{"formula": "glassy InGaZnO4", "case": "O atom (neighbours Ga at 1.80 Å (which has 4 O), Zn at 1.86 Å (4 O), Zn at 1.94 Å (4 O); 2.52 Å from the defect) at an O vacancy (charge +2; the missing O was bonded to 1 In, 1 Ga and 1 Zn; nearest metals In at 1.7 Å, Zn at 2.1 Å, Zn at 3.0 Å, Ga at 3.1 Å and Ga at 3.4 Å), 1 eV broadening, energy scale calibrated to ZnO's measured peak", "xc": "LAK with a full core hole on r²SCAN geometries", "remark": "such values missed their lab check; a learned potential made the glass; includes a lasting rearrangement of the glass", "oxygen K-edge photoabsorption onset (defined by σ reaching 0.25 Mb) [eV]": 532.09, "center of gravity of the O K-edge absorption from 528 to 548 eV [eV]": 538.67, "position of the 1st of 4 absorption peaks at the O K edge [eV]": 535.1, "O K-edge NEXAFS peak energy (2nd peak out of 4) [eV]": 536.7, "O K-edge XAS peak energy E_peak (3rd of 4) [eV]": 542.1, "O K-edge XANES peak energy (peak 4 of 4) [eV]": 546.6}
{"formula": "amorphous indium gallium oxide with an atomic In:Ga ratio of 1:1", "case": "O atom (neighbours Ga at 1.86 Å (which has 4 O), In at 2.23 Å (6 O), In at 2.31 Å (5 O), In at 2.31 Å (6 O)), defect-free, quenched sample 3, 1 eV broadening, energy scale calibrated to ZnO's measured peak", "xc": "r²SCAN with half a core hole", "remark": "such values missed their lab check; a learned potential made the glass", "oxygen K-edge photoabsorption onset (defined by σ reaching 0.25 Mb) [eV]": 531.68, "center of gravity of the O K-edge absorption from 528 to 548 eV [eV]": 538.34, "position of the 1st of 2 absorption peaks at the O K edge [eV]": 533.7, "O K-edge NEXAFS peak energy (2nd peak out of 2) [eV]": 536.7}